First-principles data

ZrAuGa (Pnma), (001) surface, 11.8 Å film / r²SCAN+D3(BJ)-ATM / vacuum work function: 4.06 eV
AuSnAs (#5), (100) surface, 6.7 Å film / r2SCAN / vacuum work function: 4.47 eV